We ran r2SCAN ΔSCF on r2SCAN+rVV10 geometries on a Co atom (in C6H5CoO; bonded to 6 C, and to 3 Al of the surface) of the adsorbed product of the step CoCp(CO)2 → Co(C5H5)(CO)* + CO* on adsorbate-free Al (111) facet (adsorbate coverage of 0.91 per nm²) (remark: not checked against measurements; the product may have lower forms; less sure for a transition metal in a compound) and found that its core-level Co 2p3/2 binding-energy shift (relative to Co bonded to 7 C in gaseous CoCp(CO)2, after adding the adsorbate-free surface's work function) is -3.23 eV, its initial-state part of the Co 2p3/2 shift (relative to Co bonded to 7 C in gaseous CoCp(CO)2, after adding the adsorbate-free surface's work function) is 0.01 eV and its final-state (screening) part of the Co 2p3/2 shift (relative to Co bonded to 7 C in gaseous CoCp(CO)2, after adding the adsorbate-free surface's work function) is -3.24 eV. We ran PBEsol ΔSCF on r2SCAN+rVV10 geometries on a surface Co atom (bonded to 9 Co, and to O of the adsorbate; 0.1 Å above the adsorbate-free surface's top heavy atom; one of 2 alike) beside the adsorbed product of the step H2O → OH* + H* (H2O dissociates at a bond to H) on adsorbate-free Co (0001) facet (adsorbate coverage of 1.19 per nm²) (remark: the product may have lower forms; about the mean of a spin-split line) and found that its Co 2p3/2 binding energy shift relative to the substrate peak is -0.15 eV.